First-principles data

La,Ta co-doped antipolar orthorhombic Pbca ZrO₂ with 6.25% La and 6.25% Ta on the cation sites (epitaxially strained to the (001) plane of the polar phase at +2% biaxial strain, in its own lowest-energy orientation, single Zr₂₈La₂Ta₂O₆₄ SQS) was studied in HSE06 on r2SCAN+rVV10 geometries (remark: not checked against measurements), where its HOMO energy relative to the polar Pca2_1 film, anion-aligned equals 0.03 eV and its E_CBM − E_CBM(polar Pca21 film), aligned at the anions equals -0.24 eV. Within HSE06 on r2SCAN+rVV10 geometries, antipolar orthorhombic (Pbca) Hf0.5Zr0.5O2 with Sr on 6.25% of the cation sites and compensating vacancies on 3.12% of the O sites (clamped to the polar phase's (111) plane at 0% biaxial strain, in its own lowest orientation, one quasi-random Hf15Zr15Sr2O62 cell) (remark: not checked against measurements) is found to have a HOMO energy relative to the polar Pca2_1 film, anion-aligned of -0.11 eV and an E_CBM − E_CBM(polar Pca21 film), aligned at the anions of 0.23 eV. the P21/c monoclinic phase of Hf₀.₅Zr₀.₅O₂ with Sr dopants at 3.12% of cation sites and charge-neutralizing O vacancies at 1.56% of sites (epitaxially strained to the (001) plane of the polar phase at +2% biaxial strain, in its own lowest-energy orientation, single Zr₁₆Hf₁₅SrO₆₃ SQS) was studied in HSE06 on r2SCAN+rVV10 geometries (remark: not checked against measurements), where its HOMO energy relative to the polar Pca2_1 film, anion-aligned equals 0.03 eV and its E_CBM − E_CBM(polar Pca21 film), aligned at the anions equals 0.34 eV. Within HSE06 on r2SCAN+rVV10 geometries, the P21/c monoclinic phase of HfO₂ with Y dopants at 6.25% of cation sites and charge-neutralizing O vacancies at 1.56% of sites (epitaxially strained to the (001) plane of the polar phase at +1% biaxial strain, in its own lowest-energy orientation, single Hf₃₀Y₂O₆₃ SQS) (remark: not checked against measurements) is found to have a HOMO energy relative to the polar Pca2_1 film, anion-aligned of -0.05 eV and an E_CBM − E_CBM(polar Pca21 film), aligned at the anions of 0.17 eV.